r²SCAN predicts that fcc La (Fm-3m) (no spin) has a formation energy from the elements of 0.01 eV atom⁻¹.